{"compound": "AsH3 adsorbed on an amorphous Si3N4 surface carrying 4.3 NH2 and 4.3 NH groups per nm²", "system": "molecularly adsorbed at 0.86 per nm²", "method": "r2SCAN+rVV10", "remark": "one small patch, and a learned potential made the glass; the surface is metastable, as it has a lower form", "Bader charge on the adsorbate (net, positive for electron loss) [e]": -0.01, "adsorption-induced vacuum level shift [eV]": 0.14}